α-cristobalite SiO2(101) with 4.9 Si-CH3 per nm², C atom (in C5H8O2; bonded to H and 2 C) of reacted acetylacetone (enol) (turned into C6H11O2 (with CH3 from the slab, on Si)), coverage 0.61 per nm² | r2SCAN ΔSCF on r2SCAN+rVV10 geometries (remark: not checked against measurements; other products may be lower) | C 1s core-level shift (CLS) referenced to the C with H and 2 C as bonded neighbors in an isolated Hacac molecule: -1.42 eV | initial-state part of the C 1s shift (relative to C bonded to H and 2 C in gaseous Hacac): -0.52 eV | final-state (screening) part of the C 1s shift (relative to C bonded to H and 2 C in gaseous Hacac): -0.90 eV